DFT results

WTaGeSi3 (space group Cm, no. 8) / PBEsol / formation energy: -0.40 eV per atom